r²SCAN+D3(BJ) run on tetragonal NaBTiO4 (space group I-4), Cd substitutional on B, substituted fraction x = 1/5 finished: net spin moment of the cell = 1 μB, largest spin moment on one atom = 0.056 μB
r²SCAN run on tetragonal Mn-Co-Al compound MnCo3Al2 (space group P4/mmm), (101)-oriented surface, thickness t = 5.4 Å finished: magnetic moment = 1.26 μB per atom
GGA-PBEsol run on orthorhombic Cs4Cl3Br (space group Cmmm), S substitutional on Cl (site 2 of 2), substituted fraction x = 1/12 finished: substitution energy = 3.44 eV
GGA-PBEsol run on InAl3PAs3 (space group R3m), (11-20) surface, 6.1 Å film finished: surface energy = 0.82 J/m²